Computed values

a dielectric-dependent hybrid + SOC predicts that the β-Al0.5In0.5GaO3/β-AlIn0.5Ga0.5O3 heterojunction grown on β-Al0.25In0.5Ga1.25O3(010) (remark: this method failed a lab check: barrier for holes) has a valence band offset (β-Al0.5In0.5GaO3 relative to β-AlIn0.5Ga0.5O3) of 0.217 eV.
r2SCAN+rVV10 predicts that a film of cubic KNiF3(100) on cubic SrTiO3(100) has a work of separation of 2.33 J m⁻², a smallest cross-interface atomic separation of 1.95 Å and an interface dipole Δ of 1.29 eV.